Calculated properties

| Crystal | Symmetry | Theory | Result |
|---|---|---|---|
| K3Pa2PuSe6 | C2/m | r²SCAN+rVV10 | 3p-projected electron count per K site in the occupied bands 6.0; barycentre of the filled part of the K 3p band referenced to the valence band edge E_v -15.16 eV; 6d-projected electron count per Pa site in the occupied bands 2.5; 5f-projected electron count per Pa site in the occupied bands 1.8; barycentre of the filled part of the Pa 5f band referenced to the valence band edge E_v -1.03 eV; 6d-projected electron count per Pu site in the occupied bands 1.9 |
| NaCuThSe3 | Cmcm, No. 63 | r²SCAN+rVV10 | hole effective mass along the a axis 0.76 m_0; hole effective mass along the c axis 2.6 m_0; hole effective mass along the b axis 2.9 m_0 |
| SrGe2I6 | C2/m, No. 12 | r²SCAN+rVV10 | Ge quadrupolar coupling magnitude 3.71 MHz; frequency of the uppermost Ge NQR line 0.608 MHz |
| Li3FeO4 | P2/c | r²SCAN+U | computed E_gap 1.6 eV |